Simulation summary

At the TASK level, an extra hydrogen atom in an interstitial position near the boundary between Al2O3 (amorphous) and WSe2 (monolayer) (0.4 Å inside 1L WSe2 from interface #2, 1 O neighbours at charge +1, 1 Al neighbours at charge -1) (remark: one site in one model; includes a wider rearrangement of the stack; not converged with the cell's size; its depth differs with its charge; the same calculation in HSE06 missed its lab check) shows a (+1/-1) charge transition level above the VBM of monolayer WSe2 of 1.29 eV.